First-principles data

When the O-Zr pair (O_i–Zr_Hf) in o-HfO2 in Pca2_1, No. 29 (+1 charge state, S = 1/2, symmetry close to C1) is calculated with DD-PBE0 on HSE06 geometries (remark: this charge is never the stable one; the electron may be partly the host's own), the summed spin population Σρ(Hf) is 0.00 electrons, the summed spin population Σρ(O) is 1.01 electrons and the summed spin population Σρ(Zr) is -0.01 electrons.
We ran r²SCAN on HSE06 geometries on the W-Si pair (W_Hf–Si_Hf) in ordered Hf0.5Zr0.5O2 in Pc, No. 7 (ferroelectric orthorhombic phase with alternating (001) planes of Hf and Zr, q = +1, S = 1/2, near-C1 symmetry) and found that its summed spin population Σρ(Hf) is 0.01 electrons, its summed spin population Σρ(O) is 0.21 electrons, its summed spin population Σρ(Si) is 0.00 electrons, its summed spin population Σρ(W) is 0.73 electrons and its summed spin population Σρ(Zr) is 0.05 electrons.